Task: estimate the r2SCAN+rVV10 result for C3H11Br3InNSi (P21/c).
Answer: valence-band separation E_v1 − E_v2 0.00 eV